Within LAK on r2SCAN geometries, a Ga atom (bonded to 4 O; 3.21 Å from the defect) at an O vacancy holding two H (charge +2; as one H on metal and a hydroxyl; the missing O was bonded to 2 Ga and 2 Zn; nearest metals Ga at 1.8 Å, Ga at 1.9 Å, Zn at 2.6 Å, Zn at 3.4 Å and Zn at 3.6 Å) in reduced-density amorphous InGaZnO4 (ρ = 5.24 g cm⁻³) (remark: such values missed their lab check; a learned potential made the glass; includes a lasting rearrangement of the glass) is found to have a ⁷¹Ga NMR quadrupolar coupling parameter C_Q of 17.1 MHz.